Compound	Symmetry	Functional	Result
TlBe2NpCl8	R-3	r²SCAN+U	magnetic moment per atom 0.33 μB per atom
trigonal GaGeAsS	P3m1	r²SCAN+rVV10	As 4s electron count per atom (filled states) 1.7; VBM-referenced center of mass of the occupied As 4s partial DOS -10.43 eV; As 4p electron count per atom (filled states) 3.4; VBM-referenced center of mass of the occupied As 4p partial DOS -3.00 eV; S 3p electron count per atom (filled states) 4.5; VBM-referenced center of mass of the occupied S 3p partial DOS -4.19 eV
GdRh3B	Pm-3m	r²SCAN	magnetic moment at the Gd site 7.06 μB; magnetic moment at the Rh site -0.29 μB
monoclinic Na3RhF7	Cm	HSE	magnitude of the largest Rh magnetic moment within atomic spheres 0.61 μB
trigonal Ba3Pt2Zn2As4	P-3m1	r²SCAN+rVV10	As 4s electron count per atom (filled states) 1.8; DOS-weighted average of E − EF over occupied As 4s states -10.65 eV; As 4p electron count per atom (filled states) 4.5; DOS-weighted average of E − EF over occupied As 4p states -2.56 eV
AgMnIO6	P312	r²SCAN	density-of-states mass of conduction electrons 0.88 m₀; effective density of states at the conduction band edge at room temperature 2.1e+19 cm^-3; energy offset of the next same-spin conduction band 0.59 eV; effective mass of a hole (m*h) 1.5 m₀; hole DOS effective mass 2.4 m₀; valence band effective density of states Nv at room temperature 9.4e+19 cm^-3
orthorhombic SrLaTiO4	Aem2	r²SCAN+U shifted to the HSE06 gap	RI (long-wavelength limit) 2.26; optical dielectric constant 5.10; refractive index n (λ = 589 nm) 2.19; optical birefringence (λ → ∞) 0.238; birefringence Δn at 589 nm 0.926; energy at which direct absorption first reaches 1 per micrometre 1.86 eV
C10H14Cl4CoN4	C2/c	r²SCAN+rVV10	fully spin-polarised energy range at the top of the valence band 0.71 eV; CBM offset between the two spin channels 0.30 eV
trigonal TiVC	P3m1	r²SCAN	plasma energy 3.12 eV; Fermi velocity vF (rms) 2.67 ×10⁵ m/s; interconnect figure of merit ρλ 14.2 ×10⁻¹⁶ Ω m²; ωp,min 2.64 eV; ωp,max 3.33 eV; product of resistivity and electron mean free path along the most favourable axis 13.0 ×10⁻¹⁶ Ω m²
tetragonal PrZnSbO	P4/nmm	r²SCAN	Pugh's ductility index (B/G) 2.47; P-wave velocity VP 3.95 km/s; transverse acoustic velocity 2.02 km/s; vm 2.27 km/s; Debye temperature 244 K; minimum lattice thermal conductivity 0.58 W/(m·K)
orthorhombic YMoO3	Pnma	r²SCAN+U shifted to the HSE06 gap	RI (long-wavelength limit) 2.26; optical dielectric constant 5.12; refractive index n (λ = 589 nm) 2.35; optical birefringence (λ → ∞) 0.084; birefringence Δn at 589 nm 0.105; Vd 16
tetragonal Fr2CuMnCl6	I4/mmm	r²SCAN+U+rVV10 shifted to the HSE06 gap	computed E_onset − Eg 0.10 eV; energy at which direct absorption first reaches 10 per micrometre 1.99 eV; maximum theoretical PV efficiency for a 0.5-micrometer-thick absorber (direct absorption only) 23.5 %
trigonal NaEuGdH6	P3	r²SCAN	modulus of the europium nuclear quadrupole coupling e²Qq/h 20.1 MHz; highest Eu NQR frequency 6.03 MHz; Vzz at the Gd nucleus -9.26 ×10²¹ V/m²; η of the EFG at Gd 0.00; modulus of the gadolinium nuclear quadrupole coupling e²Qq/h 284 MHz; highest Gd NQR frequency 142 MHz
orthorhombic YRhAl	Pnma	r²SCAN	⟨V_Bader⟩(Y) 15.3 Å3; ⟨V_Bader⟩(Rh) 30.9 Å3; ⟨V_Bader⟩(Al) 11.0 Å3
KNa2NiO2	P21/c	r²SCAN	average electron effective mass 28.00 m₀
C9H9BrN2O4	P-1	r²SCAN+rVV10	C24 -3.2 GPa; C25 3.1 GPa; C26 -2.3 GPa; C34 -6.9 GPa; C35 -1.9 GPa; C36 -1.2 GPa